[LDA] CuCoS2 (P-6m2): net moment = 0.38 μB per atom